Calculated properties

Within r2SCAN+rVV10, BCl3 adsorption on fluorinated monoclinic ZrO2(001), bridging F coverage 7.5 nm⁻² (molecular adsorbate, areal density 0.93 nm⁻²) (remark: partly dissociated, with a bond stretched by over 18%) is found to have a surface deformation energy of 0.91 eV, a ΔE_def of the adsorbate of 2.12 eV, an interaction energy of the deformed adsorbate and surface of -4.39 eV, a nonlocal correlation contribution to the adsorption energy (dispersion) of -0.40 eV, a ΔZPE of adsorption of 0.03 eV and a maximum adsorbate vibrational wavenumber (harmonic approximation) of 962 cm-1.
Within CCSD(T)//ωB97X-D3(BJ), the gas-phase dissociative ionization e⁻ + ZnCpMe → ZnCp⁺ + CH3 + 2 e⁻ (remark: not checked against measurements) is found to have a thermodynamic threshold energy at 0 K of 10.60 eV.
The Y–Mg complex (Y_Hf–Mg_Hf) in monoclinic hafnium(IV) oxide (charge -1, atom: O with 1 O at 1.50 Å, 1 Mg at 2.08 Å, 1 Hf at 2.21 Å and 1 Y at 2.85 Å, 2.1 Å from the defect) was studied in PBEsol ΔSCF on r2SCAN geometries (remark: such values missed their lab check; less sure, as charge may have moved towards the hole), where its oxygen 1s core-electron binding energy minus its value at the same site in the defect-free lattice equals 1.84 eV and its O 1s core-level binding energy shift relative to the average over O sites in the perfect crystal equals 1.61 eV.
The reaction Si-O + HF → Si-F + H-O of one molecule with one Si-O bond in CaMgSi2O6 with an amorphous structure (at a representative 1.67 Å Si–O bond, with the attacked Si coordinated by 4 O, and the leaving O by 2 Si and 1 Ca at 88° and 111° to that bond) was studied in r2SCAN+rVV10 (remark: a learned potential made the glass; other bonds change too), where its ZPVE contribution to the reactant-complex energy (w.r.t. the infinitely separated molecule and glass) equals 0.05 eV and its zero-point energy correction to the reaction energy (relative to the free gas and the empty glass) equals 0.12 eV.
the reaction C2H6* → 2 CH3* on Al/Cu-terminated θ-CuAl2(101) was studied in RPBE//rev-vdW-DF2, where its saddle-point energy with respect to the gaseous reactant equals 2.56 eV.
a 6-atom Mn cluster on α-cristobalite SiO2(101) with 2.4 OSiMe3 and 2.4 OH per nm² (lowest form found, unreacted with the surface) was studied in r2SCAN+rVV10 (remark: this method missed its lab check; may include a change of the surface itself; an atom lies within the surface; rests on an intact structure that is metastable against reacting with the surface; its magnetic state differs between methods), where its Eb/n relative to isolated gas-phase atoms (positive = bound) equals 1.46 eV, its E_frag (4 + 2 atoms, fragments adsorbed) equals 2.63 eV and its E_frag (3 + 3 atoms, fragments adsorbed) equals 3.04 eV.
Within r2SCAN+rVV10//rev-vdW-DF2, the reaction Al(Me-amd)(C2H5)* → Al(C2H5)* + Me-amd* on Al-terminated Ni2Al3(10-11) (Me-amd: N,N'-dimethylacetamidinate) (remark: this method puts whole depositions too far uphill) is found to have a surface reaction energy ΔE, each adsorbate in its own cell of -0.07 eV.
Within HSE06 hybrid DFT, the H–Al complex (H_i–Al_Zr) in HfZrO4 (hafnium zirconate) (space group #7) (polar orthorhombic phase, Hf and Zr in alternate (001) planes, charge -1, spin 1/2, about C1 symmetry, nucleus: Zr with 7 O at 2.06 to 2.28 Å, 3.47 Å from the atom with the most spin) (remark: hardly checked against measurements for such a metal; this charge is never the stable one; much of the isotropic part may be the PAW potential's error; the isotropic part is numerically unsure by about 3 MHz; the orbital term is left out, and may be large; the isotropic part lacks core polarization) is found to have a smallest-magnitude principal value of the ⁹¹Zr hyperfine tensor of 6.23 MHz, an intermediate-magnitude principal value of the ⁹¹Zr hyperfine tensor of 10.7 MHz and a ⁹¹Zr principal hyperfine coupling constant of largest magnitude of 12.5 MHz.
Within TASK, N on O's site near the interface of amorphous SiO2 on amorphous InGaZnO4 (model 2) (3.5 Å into the amorphous InGaZnO4 from interface 1) (remark: one site in one model; shallow levels aren't counted; includes a wider rearrangement of the stack) is found to have a stable charge state q at EF = EV (amorphous InGaZnO4) of 5 e.
An O atom (bonded to 2 In and 2 Zn; 2.57 Å from the defect) at interstitial H (charge -1; as a hydroxyl; nearest metals Zn at 2.5 Å, Zn at 2.6 Å, Zn at 2.6 Å, In at 2.7 Å and In at 2.7 Å) in a-InZnO (In:Zn = 1:2) was studied in HSE06 on r2SCAN geometries (remark: such values missed their lab check; a learned potential made the glass; it may ionize in a larger cell; metals trap two of the electrons, and in HSE06 such forms are almost never as stable as charge +1; includes a lasting rearrangement of the glass), where its ¹⁷O NMR quadrupolar coupling parameter C_Q equals -2.59 MHz.
NF3/fluorinated β-Ga2O3(010) (F_t 2.9 nm⁻², F_br 8.7 nm⁻²) (molecular adsorbate, areal density 0.73 nm⁻²) was studied in r2SCAN+rVV10 (remark: not checked against measurements; the surface is metastable, as it has a lower form), where its adsorbate binding energy Eb (more negative = stronger binding) equals -0.55 eV.
An In atom (bonded to 6 O; 3.81 Å from the defect) at an O vacancy (charge +2; the missing O was bonded to 4 In; nearest metals In at 2.2 Å, In at 2.4 Å, In at 2.6 Å, In at 2.7 Å and In at 3.5 Å) in a-InGaO (In:Ga = 2:1) was studied in r2SCAN meta-GGA (remark: such values missed their lab check, which had only other elements; a learned potential made the glass), where its nuclear quadrupole interaction constant C_Q(¹¹⁵In) equals 207 MHz and its EFG asymmetry parameter η equals 0.75.